First-principles data

Crystal, Case, Method, Remark, Isotropic ²⁷Al hyperfine coupling a [MHz], Axial ²⁷Al hyperfine coupling b (A∥ = a + 2b) [MHz]
AlN (aluminium nitride), "Ti–Y complex (Ti(Al)–Y(Al)), charge -1, spin 1, about Cs symmetry, nucleus: Al with 4 N at 1.84 to 1.90 Å, 3.15 Å from the atom with the most spin, mean of 2 alike", r2SCAN on HSE06 geometries, the isotropic part lacks core polarization, 6.83, 0.60
alpha-aluminium oxide, "Hf–La complex (Hf(Al)–La(Al)), charge +2, spin 1/2, about C1 symmetry, nucleus: Al with 6 O at 1.78 to 2.03 Å, 1.97 Å from the atom with the most spin", r2SCAN on HSE06 geometries, the isotropic part lacks core polarization, -11.9, 0.62